Calculated properties

1. YRbO2 [R-3m, rhombohedral], Vac_Y, in the growth that favours it most: r2SCAN with HSE06 band edges formation energy with the Fermi level at midgap 1.61 eV
2. CaSrO2 [I41/amd, tetragonal], N_O: r2SCAN with HSE06 band edges (-/0) thermodynamic transition level above the valence band edge 2.62 eV, (-/0) thermodynamic transition level below the conduction band edge 2.40 eV
3. AlHf2N(10-14) slab [R-3m, rhombohedral], Hf-terminated, with AlN beneath: r²SCAN surface energy per unit area 1.49 J/m2
4. EuAuSb [P63/mmc], (10-10) surface, ending in Au (out of AuSb) over Sb (out of AuSb) and 2 Eu: r2SCAN+rVV10 surface energy per unit area 1.04 J/m2